Computed values

Hg7AuIn32Se24 (P1), (010) surface
functional: r²SCAN+rVV10
γ_surf: 0.45 J/m2